DFT results

Within r2SCAN+rVV10, Zn-doped BaZrO3 perovskite (1 Zn replacing Ba per 8 f.u.) (stress-free, space group P1) (remark: not checked against measurements) is found to have an effective number of neighbours coordinating zinc of 3.9, a maximum displacement d_max of Zn from its ideal site of 1.17 Å, an average bond length dav of Zr of 2.102 Å, a shortest Zr bond length of 2.019 Å, an effective number of neighbours coordinating zirconium of 5.9 and a maximum displacement d_max of Zr from its ideal site of 0.17 Å.

Within r2SCAN+rVV10, zinc blende ZnO with Li on 8.33% of the cation sites and Y on 8.33% of the cation sites (stress-free, one quasi-random Zn40Li4Y4O48 cell) is found to have an effective number of nearest neighbors of Zn of 4.0, an average first-shell bond length of Zn of 1.967 Å, an effective number of nearest neighbors of Y of 4.0, an average first-shell bond length of Y of 2.134 Å, an effective number of nearest neighbors of Li of 3.9 and an average first-shell bond length of Li of 1.968 Å.

layered hexagonal ZnS doped with 4.17 cat% Ca, held flat (stress-free, one quasi-random Zn46Ca2S48 cell) was studied in r2SCAN+rVV10, where its effective number of nearest neighbors of Zn equals 3.4, its average first-shell bond length of Zn equals 2.307 Å, its effective number of nearest neighbors of Ca equals 4.8, its average first-shell bond length of Ca equals 2.675 Å, its effective number of nearest neighbors of S equals 3.4 and its average first-shell bond length of S equals 2.318 Å.

layered hexagonal ZnS doped with 16.7 cat% Ca, held flat (stress-free, one quasi-random Zn40Ca8S48 cell) was studied in r2SCAN+rVV10, where its effective number of nearest neighbors of Zn equals 3.5, its average first-shell bond length of Zn equals 2.332 Å, its effective number of nearest neighbors of Ca equals 4.8, its average first-shell bond length of Ca equals 2.693 Å, its effective number of nearest neighbors of S equals 3.5 and its average first-shell bond length of S equals 2.368 Å.

Within r2SCAN+rVV10, wurtzite ZnO with Al on 4.17% of the cation sites and compensating vacancies on 2.08% of the cation sites (stress-free, one quasi-random Zn45Al2O48 cell) is found to have an effective number of nearest neighbors of Zn of 4.0, an average first-shell bond length of Zn of 1.965 Å, an effective number of nearest neighbors of Al of 4.0, an average first-shell bond length of Al of 1.779 Å, an effective number of nearest neighbors of O of 3.9 and an average first-shell bond length of O of 1.952 Å.

(Na, B)-codoped w-ZnO with Na on 25% and B on 25% of cation sites (stress-free, one quasi-random Zn24Na12B12O48 cell) was studied in r2SCAN+rVV10, where its effective number of nearest neighbors of Zn equals 3.7, its average first-shell bond length of Zn equals 1.961 Å, its effective number of nearest neighbors of Na equals 4.2, its average first-shell bond length of Na equals 2.245 Å, its effective number of nearest neighbors of B equals 3.0 and its average first-shell bond length of B equals 1.393 Å.

Within r2SCAN+rVV10, wurtzite-type ZnO containing Y at 12.5% of cation sites and charge-balancing cation vacancies at 6.25% of cation sites (stress-free, one quasi-random Zn39Y6O48 cell) is found to have an effective number of nearest neighbors of Zn of 3.9, an average first-shell bond length of Zn of 1.968 Å, an effective number of nearest neighbors of Y of 4.5, an average first-shell bond length of Y of 2.203 Å, an effective number of nearest neighbors of O of 3.6 and an average first-shell bond length of O of 1.986 Å.